| Crystal | Symmetry | System | Method | Remark | Total magnetic moment per atom [μB/atom] |
|---|---|---|---|---|---|
| HfZr2CrN4 | C2 | - | HSE06 | - | 0.36 |
| triclinic InCrBF6 | P1 | ++− spin pattern | r2SCAN | - | 0.15 |
| trigonal PbMn2S6 | P-31m | - | PBEsol | not the ground state | 0.49 |
| tetragonal IrFe8 | I4/mmm | - | LDA | - | 0.00 |
| tetragonal Sc2Co9Ga | P4/mmm | - | LDA | - | 0.34 |
| MnPd2Ga | Fm-3m | - | r2SCAN | - | 1.09 |
| tetragonal CeVO4 | I41/a | - | SOGGA | - | 0.17 |
| tetragonal Mn4Fe | I4/m | - | r2SCAN-L | - | 1.30 |
| cubic MnCo | Pm-3m | - | r2SCAN+SOC | - | 2.03 |
| tetragonal Fe4Pd3Ni | I4/mmm | +1.6% (001) biaxial strain | LDA (VWN) | - | 1.62 |
| Os2Fe4GaSn | Amm2 | -2.4% biaxial strain in the (010) plane | LAK | - | 1.61 |
| Co3Mo | P63/mmc | on the lattice of Co3Ni | AM05 | - | 0.00 |
| FeCo3N | Pm-3m | - | LDA | - | 1.41 |
| tetragonal YFeCd5 | P4/mmm | -0.8% (110) biaxial strain | r2SCAN | not the ground state | 0.00 |
| hexagonal La3FeGaS7 | P63 | ferromagnetic order | PBEsol | doubtful: the run may have ended in a false, metastable or unconverged electronic or spin state | 0.00 |
| hexagonal MnNi6Zn | P-6m2 | uniaxial strain ε = -2.4% along [1-100] | PBEsol | - | 0.69 |
| tetragonal CrO | P42/mmc | -2.4% (001) biaxial strain | SCAN0 | - | 0.00 |
| PbFe2F6 | P-31m | - | WC | - | 0.89 |
| trigonal Co5Ni2Si2Ge2 | P3m1 | - | r2SCAN | - | 0.34 |
| cubic Ir2VAl | Fm-3m | - | vdW-DF-cx | - | 0.44 |
| Os3Ge | Pm-3m | - | PBEsol+SOC | - | 0.13 |
| tetragonal LaMnGe | P4/nmm | uniaxial strain ε = +2% along [001] | BEEF-vdW | - | 0.63 |
| MnFe5CoGe | P2/m | +3% biaxial strain in the (100) plane, other dimensions held | PBEsol | - | 1.84 |
| tetragonal Fe4Ge | I4/m | ++− spin pattern | BEEF-vdW | - | 0.53 |
| rhombohedral PbNiC2O6 | R-3m | - | vdW-DF2 | - | 0.20 |
| tetragonal VFe8 | I4/mmm | - | PBEsol | doubtful | 1.75 |
| ScHfCoZn | P4mm | spins alternating (100) planes | PBEsol | doubtful | 0.00 |
| orthorhombic ordered Cs0.5Rb1.5MnSb2 | Amm2 | - | PBEsol | - | 0.68 |
| cubic Pb2RuBiO6 | Fm-3m | - | r2SCAN+rVV10 | - | 0.30 |
| D019 Fe3Ga | - | parallel spins | LDA | - | 1.33 |
| FePd8 | I4/mmm | - | PBEsol+SOC | - | 0.64 |
| RuNi3Pt2 | P3m1 | on the lattice of RuNi3Cu2 | r2SCAN | - | 0.33 |